First-principles data

According to HSE06 on r2SCAN+rVV10 geometries, an NbOI2-type monolayer of NbOClI (Cl and I on alternate bridges, with the metals paired across Cl) (in a form with no polar shift, on the polar form's lattice) (remark: not checked against measurements) has an energy relative to the polar form of 57.35 meV per 8-atom cell.
At the r2SCAN meta-GGA level, monolayer HfOF₂ in the NbOI₂ structure (nonpolar reference, at the polar phase's lattice) (remark: not checked against measurements; it has no polar well) shows an energy relative to the polar form of 0.0 meV per 8-atom cell.
At the r2SCAN meta-GGA level, monolayer TiOI₂ in the NbOI₂ structure (antipolar arrangement with alternate cell rows inverted, constrained to the polar-phase lattice) (remark: not checked against measurements) shows an energy relative to the polar form of 1.4 meV per 8-atom cell.
At the DFT-LDA level, monolayer HfOCl₂ in the NbOI₂ structure (nonpolar reference, at the polar phase's lattice) (remark: not checked against measurements; it has no polar well) shows an energy relative to the polar form of 0.0 meV per 8-atom cell.
At the r2SCAN meta-GGA level, monolayer NbOBr₂ in the NbOI₂ structure (at +2% strain along the halogen-bridged axis with the other axis held, in a form with no polar shift, on the polar form's lattice) (remark: not checked against measurements) shows an energy relative to the polar form of 45.88 meV per 8-atom cell.